| Formula | System | Method | Shortest Pt–C bond length, q = +2 [Å] | Shortest Pt–C bond length, q = +1 [Å] | Shortest Pt–C bond length, q = 0 [Å] | Shortest Pt–C bond length, q = -1 [Å] | Shortest Pt–C bond length, q = -2 [Å] |
|---|---|---|---|---|---|---|---|
| cubic diamond (carbon) | platinum in an interstitial position (Pt_i) | HSE | 1.81 | 1.81 | 1.80 | 1.83 | 1.83 |